DFT results

SrFe2HfO6 [P4/mmm] by GGA-PBE -> volume 10.6 Å³/atom
K₂WCl₆ [Fm-3m, #225], 1 GPa by GGA-PBE -> volume 26.1 Å³/atom
InGaSiO4 [C2/m] by MACE-MPA-0 (machine-learned potential) -> volume 14.8 Å³/atom
MoReTe₄ [P-6m2, #187] by PBE+D3(BJ) -> volume 24.2 Å³/atom